C14H20AuNS (P-1, No. 2); r2SCAN+rVV10; nearest neighbours (H–C): 1.08 Å; nearest neighbours (N–C): 1.16 Å; nearest neighbours (C–C): 1.39 Å; nearest neighbours (C–S): 1.77 Å; nearest neighbours (Au–C): 1.95 Å